DFT results

crystal, space group, case, theory, remark, substitution energy [eV]
CuAl2S4, -, "Sn_Al (4-fold site) in a sheet, 1 out of 8", GGA-PBEsol, -, 2.12
marcasite-type OsSb2, -, "Nb_Os, 1 out of 8", GGA-PBEsol, -, 0.68
In4Ga3AlN8, P3m1, "Zn_In (site 2 of 4), 1 out of 12", DFT-LDA, doubtful: it includes the strain energy of another functional's geometry, 0.71
WGeSi, I4mm, "Sn substituting for Ge, 1 in 9", PET-OMat-S (machine-learned potential), -, 1.16
TiNbH4, R-3m, "Mo_Ti, 1 out of 4", optB88-vdW, doubtful: it includes the strain energy of another functional's geometry, 1.68
In2Te3, R-3m, "Bi_Te (6-fold site), 1 out of 21", DFT-LDA, doubtful: it includes the strain energy of another functional's geometry, 0.77
Sn4S5Se3, R3m, "Bi_Sn (next to 3 S and 3 Se), 1 out of 8", MACE-MPA-0 (machine-learned potential), -, 0.62
ZnCdSn2O6, R3, "In_Sn (site 2 of 2), 1 out of 8", GGA-PBEsol, -, 2.16
GaAl6, R-3m, "Fe_Al (site 2 of 3), 1 out of 24", GGA-PBEsol, -, -0.17
SnGe2O6, C2/c, "Ga_Sn, 1 out of 4", revPBE+D3, doubtful: it includes the strain energy of another functional's geometry, 1.06
In2SeS, R3m, "As_S (site 1 of 2), 1 out of 8", optB86b-vdW, doubtful: it includes the strain energy of another functional's geometry, 1.79
AlAsN2O, Cc, "Hg_Al, 1 out of 6", PET-OMat-S (machine-learned potential), -, 7.11
InGaAl3As5, R3m, "Zn substituting for In, 1 in 4", GGA-PBE, -, 0.14
TlAlPAs, R3m, "Sn_Tl (next to 1 As and 3 P), 1 out of 8", MACE-MPA-0 (machine-learned potential), -, -0.45
rhombohedral alite (Ca3SiO5), -, "S_O (site 1 of 9), 1 out of 15", GGA-PBEsol, -, 3.33
rhombohedral Sb, R-3m, "Si substituting for Sb, under +1.5% of biaxial strain in the (0001) plane, 1 in 32", GGA-PBEsol, -, 0.84
Ga4Te3Se, P-3m1, "Bi_Te (site 3 of 3), 1 out of 18", r2SCAN+rVV10, doubtful: it includes the strain energy of another functional's geometry, 1.51
BP, P63/mmc, "Si_P, 1 out of 18", DFT-LDA, doubtful: it includes the strain energy of another functional's geometry, 1.78
HfZrC2, R-3m, "Ge_C, 1 out of 32", r2SCAN+rVV10, -, 3.12
MgZnO2, P4/mmm, "La_Mg, 1 out of 8", r²SCAN, doubtful, 2.19
InGa5N6, P3m1, "As_N (site 1 of 6), 1 out of 18", GGA-PBE, -, 2.14
TaMoS2Se2, P3m1, "As_S (next to 3 Ta), 1 out of 8", SevenNet-l3i5 (machine-learned potential), doubtful: it includes the strain energy of another functional's geometry, 1.47
Ge, -, "B_Ge, 1 out of 32", r²SCAN, -, 0.91
Hf2ZrTaSe8, P2/m, "La substituting for Hf (site 2 of 2), 1 in 4", PBE+D3(BJ), -, 0.77
Cd5Hg2SeTe6, Imm2, "Bi_Te (site 1 of 3), 1 out of 12", MACE-MPA-0 (machine-learned potential), -, 1.26
Ga3AlO6, R3, "Cd_Al, 1 out of 4", MACE-MPA-0 (machine-learned potential), -, 6.79
pyrite-type PdSe2, -, "As_Se, 1 out of 16", PW91, doubtful: it includes the strain energy of another functional's geometry, -0.23
ZnSe2O5, Pbcn, "Cl_O (site 1 of 3), 1 out of 20", PBE+D3(BJ), doubtful: it includes the strain energy of another functional's geometry, 2.73
Pb2SSe, R-3m, "Bi_Pb, +1.5% (0001) biaxial strain ({111} of the parent cubic lattice), 1 out of 14 replaced", PET-OMAD-S (machine-learned potential), -, 0.58
Ag6InSn, P4/mmm, "Pb substituting for In, 1 in 4", SevenNet-0 (machine-learned potential), -, 0.44
Mg2HfSiAs4, I-4, "In substituting for Si, 1 in 4", PET-OMat-S (machine-learned potential), -, 0.15
SnSi3, R3, "Al_Sn (site 3 of 3), 1 out of 6", GGA-PBE, -, 0.16